DFT results

[DFT (PBE)] Li2CuS2 in P-4m2, tetragonal, P-4m2-type order, 33% pairs of dissimilar atoms (remark: doubtful): N(E) within ~0.4 eV of EF = 0.596 states/eV per atom
[DFT (PBEsol)] ZrTa2C3 in Cmcm (remark: doubtful): N(E) within ~0.4 eV of EF = 0.292 states/eV per atom